{"formula": "gas-phase dissociative electron attachment e⁻ + SiMe3Cl → SiMe2Cl⁻ + CH3", "xc": "B2GP-PLYP-D3(BJ)//ωB97X-D3(BJ)", "remark": "not checked against measurements", "thermodynamic threshold energy at 0 K [eV]": 2.43}
{"formula": "O⁻ formation from gas-phase OsO by electron attachment with loss of atomic Os", "xc": "B2GP-PLYP-D3(BJ)//ωB97X-D3(BJ)", "remark": "not checked against measurements; a ground state's spin is unsure; lacks the spin-orbit correction", "thermodynamic threshold energy at 0 K [eV]": 3.75}
{"formula": "gas-phase electron–Nb(SiH3)Cl4 collision process yielding the Nb(SiH3)Cl3⁺ fragment ion, a neutral Cl atom and 2 free electrons", "xc": "B2GP-PLYP-D3(BJ)//ωB97X-D3(BJ)", "remark": "not checked against measurements", "thermodynamic threshold energy at 0 K [eV]": 10.96}
{"formula": "gas-phase dissociative ionization e⁻ + MoO2(Me-amd) → MoO2⁺ + Me-amd + 2 e⁻", "case": "Me-amd: N,N'-dimethylacetamidinato", "xc": "ωB97M-V//ωB97X-D3(BJ)", "remark": "not checked against measurements", "thermodynamic threshold energy at 0 K [eV]": 13.72}
{"formula": "gas-phase dissociative ionization e⁻ + Mo(OMe) → Mo + OCH3⁺ (rearranged) + 2 e⁻", "xc": "PBE0-D3(BJ)//ωB97X-D3(BJ)", "remark": "not checked against measurements", "thermodynamic threshold energy at 0 K [eV]": 10.24}
{"formula": "NH2⁻ + BF2 fragmentation channel in DEA to gaseous BF2(NH2)", "xc": "r2SCAN-D4//ωB97X-D3(BJ)", "remark": "not checked against measurements", "thermodynamic threshold energy at 0 K [eV]": 5.00}
{"formula": "reaction CoOCl(g) + e⁻ → CoO(g) + Cl⁻(g)", "xc": "PBE0-D3(BJ)//ωB97X-D3(BJ)", "remark": "not checked against measurements", "thermodynamic threshold energy at 0 K [eV]": 0.61}
{"formula": "gas-phase ion-pair formation e⁻ + Mo(NtBu)2Br2 → Mo(NtBu)Br2⁻ + NtBu⁺ (rearranged) + e⁻", "xc": "PBE0-D3(BJ)//ωB97X-D3(BJ)", "remark": "not checked against measurements; the double hybrid and the other functionals disagree; a ground state's spin is unsure", "thermodynamic threshold energy at 0 K [eV]": 8.64}
{"formula": "gas-phase electron-impact dissociative ionization AlH3(PH3) + e⁻ → PH3⁺ + AlH3 + 2e⁻", "xc": "ωB97M-V//ωB97X-D3(BJ)", "remark": "not checked against measurements", "thermodynamic threshold energy at 0 K [eV]": 10.37}
{"formula": "gas-phase dipolar dissociation e⁻ + RuCl2(CO) → RuCl2⁻ + CO⁺ + e⁻", "xc": "PBE0-D3(BJ)//ωB97X-D3(BJ)", "remark": "not checked against measurements", "thermodynamic threshold energy at 0 K [eV]": 12.95}
{"formula": "gas-phase dissociative electron attachment e⁻ + Ir(MeCp)(C4H6) → Ir(C4H6) + MeCp⁻", "case": "ligand: butadiene", "xc": "r2SCAN-D4//ωB97X-D3(BJ)", "remark": "not checked against measurements", "thermodynamic threshold energy at 0 K [eV]": 3.69}
{"formula": "gas-phase dissociative ionization e⁻ + SiH3(NHtBu) → SiH3 + NHtBu⁺ (rearranged) + 2 e⁻", "xc": "ωB97M-V//ωB97X-D3(BJ)", "remark": "not checked against measurements", "thermodynamic threshold energy at 0 K [eV]": 9.06}
{"formula": "gas-phase dissociative ionization e⁻ + TiCpH2 → TiH2⁺ (rearranged) + Cp + 2 e⁻", "xc": "CCSD(T)//ωB97X-D3(BJ)", "remark": "not checked against measurements", "thermodynamic threshold energy at 0 K [eV]": 11.55}
{"formula": "gas-phase ion-pair formation e⁻ + HfCl3(NHMe) → HfCl3⁻ + NHMe⁺ (rearranged) + e⁻", "xc": "ωB97M-V//ωB97X-D3(BJ)", "remark": "not checked against measurements", "thermodynamic threshold energy at 0 K [eV]": 9.02}
{"formula": "gas-phase electron–BiF3 collision process yielding the BiF2⁺ fragment ion, a neutral F atom and 2 free electrons", "xc": "r2SCAN-D4//ωB97X-D3(BJ)", "remark": "not checked against measurements", "thermodynamic threshold energy at 0 K [eV]": 13.19}
{"formula": "the gas-phase dissociative electron attachment e⁻ + Se(OH)(OiPr) → Se(OH) + OiPr⁻", "xc": "B2GP-PLYP-D3(BJ)//ωB97X-D3(BJ)", "remark": "not checked against measurements", "thermodynamic threshold energy at 0 K [eV]": 0.74}